At the r2SCAN level, Gd3 O24 Y13 (P1) shows a volume of 15.1 Å³ per atom.
According to r2SCAN, Fe2 Ir1 O6 Sc1 (P-3m1) has a volume of 11.1 Å³ per atom.
At the r2SCAN+rVV10 level, Cu4AuPO4 (P-1) shows a volume of 12.0 Å³ per atom.
According to r2SCAN, B4 F16 K1 Rb3 (P21/m) has a volume of 14.7 Å³ per atom.
According to r2SCAN, Sr2YSnN3 (P21/m) has a volume of 18.7 Å³ per atom.
According to r2SCAN+U+rVV10, PbTiO2 (C2/m) has a volume of 16.5 Å³ per atom.
At the r2SCAN level, C1 Cr1 Mo1 (Pna21) shows a volume of 11.5 Å³ per atom.
According to r2SCAN, Ag2 Ca1 O5 Y2 (P3m1) has a volume of 16.1 Å³ per atom.
According to r2SCAN, Al2 Fe1 Mn1 Th1 (I-4m2) has a volume of 19.2 Å³ per atom.
According to r2SCAN, C1 Ru1 W2 (P63/mmc) has a volume of 12.7 Å³ per atom.
At the r2SCAN+U+rVV10 level, Mn1 O7 Se1 W1 (P21/c) shows a volume of 12.1 Å³ per atom.
According to r2SCAN, Cu2 Mn2 Ni1 (P42/m) has a volume of 12.3 Å³ per atom.
According to PBEsol, Mn1 N1 Ti1 (P4/mmm) has a volume of 9.9 Å³ per atom.
According to r2SCAN, Co3 Ga2 Mn3 (Pmmm) has a volume of 12.8 Å³ per atom.
According to r2SCAN+rVV10, In3NbS6 (P21/m) has a volume of 22.4 Å³ per atom.
At the r2SCAN level, Ag1 Pt3 Ti2 (Pma2) shows a volume of 15.8 Å³ per atom.